{"formula": "Mg substituting for Al at the (101)[010] symmetric tilt grain boundary in θ-CuAl2", "case": "one solute atom per 0.92 nm²", "xc": "RPBE", "remark": "not checked against measurements; a lower structure of the clean boundary exists", "min E_seg vs. substitutional solute in bulk CuAl₂ (E_seg < 0: segregation favored) [eV]": -0.28}